Computed values

## amorphous phase of InGaZnO4 (3 K/ps quench), Zn atom (bonded to 4 O; 3.62 Å from the defect) at an O vacancy (charge 0; the missing O was bonded to 1 In, 1 Ga and 2 Zn; nearest metals Ga at 1.5 Å, Zn at 1.5 Å, In at 2.2 Å, Zn at 2.5 Å and Zn at 3.6 Å)
DFT-r2SCAN results
remark: such values missed their lab check; a learned potential made the glass
quadrupole coupling C_Q of ⁶⁷Zn: 30.8 MHz
field-gradient asymmetry η: 0.59

## otherwise H-covered Si(001)-2×1, reaction CH3* + H* → CH4(g) (recombinative desorption) at neighbouring atoms of two dimers in one row (Ge-CH3 and Ge-H), 2.36 nm² cell
transition-state theory on HSE06-D3(BJ)//r²SCAN+rVV10 with a CCSD(T) cluster correction results
remark: r2SCAN+rVV10 missed its lab check on barriers; a state with two lone dangling bonds may have a lower, spin-polarized form
log10 of the rate constant of crossing the barrier in s⁻¹ (from the start of the path, 400 °C): -7.7
log10 of the rate constant of crossing the barrier in s⁻¹ (from the start of the path, 600 °C): -2.9
log10 of the rate constant of crossing the barrier in s⁻¹ (from the start of the path, 800 °C): 0.1
log10 of the rate constant of crossing the barrier in s⁻¹ (from the start of the path, 1000 °C): 2.2